Crystal, Case, Theory, Remark, Isotope shift of the harmonic wavenumber (D in place of the defect's H) [cm-1], Harmonic H/D wavenumber ratio (D in place of the defect's H), Isotope shift of the harmonic wavenumber (¹⁰B in place of ¹¹B at a B 1.16 Å from the defect's H) [cm-1]
zinc blende BN, "Mg replacing B complexed with H at an interstitial site, charge -2, Cs symmetry, local vibrational mode: the highest of 3, mainly a stretch of B-H", r2SCAN, "rough, as the stretch pulls hard on its neighbours", -785.9, 1.384, 4.6